Calculated properties

Compound & Space group & Case & Method & Remark & Total spin moment ms of the cell [Bohr magnetons] & Highest spin magnetic moment among all atomic sites [Bohr magnetons] \\
\hline
CsMnO₆At & #149 & neutral Cs self-interstitial, 27-atom cell & revM06 & - & 8 & 3.029 \\
lanthanum pyrosilicate (La₂Si₂O₇) & #12 & O-site N (site 1 of 3), 1 in 21 & DFT-r2SCAN & - & 1 & 0.605 \\
Sc₂MnS₄ & #227 & neutral Mn antisite on the Sc site, 28-atom cell & MS0 & not the ground state & 24 & 4.414 \\
6H-carborundum & #186 & Si-site Mo (site 3 of 3), 1 in 24 & optB88-vdW & - & 1.998 & 1.451 \\
LiCaUF₈ & #82 & neutral H interstitial, 33-atom cell & BEEF-vdW & - & 4.003 & 1.430 \\
BaPb₂F₅I & #129 & Pb-site Bi (4-fold site), 1 in 8 & LMBJ & - & 1 & 0.448 \\
Rb₄In₂S₅ & #2 & S-site N (site 3 of 5), 5% N & DFT-r2SCAN & - & 1 & 0.785 \\
ordered Hf₀.₂Zr₀.₈Se₂ & #12 & neutral Se vacancy (site 3 of 5), 30-atom cell & rVV10 & doubtful & 0.455 & 0.049 \\
Ba₃NiO₄ & #167 & O-site Si (next to 1 Ni), 12.5% Si & BLYP & doubtful: the moment doesn't fit the electron count, so bands are partly filled on this k-mesh & 3.689 & 1.262 \\
In₃Al₄N₇ & #44 & neutral N vacancy (next to 3 Al and 1 In), 28-atom cell & DFT-HSE06 & doubtful & 0.500 & 0.025 \\
molybdenum oxide tetrachloride (MoOCl₄) & #79 & Mo-site Nb, 1 in 4 & r²SCAN+rVV10 & - & 1 & 0.162 \\
Y₃TaO₇ & #2 & O-site N (site 1 of 7), 1 in 28 & DFT-r2SCAN & - & 1 & 0.692 \\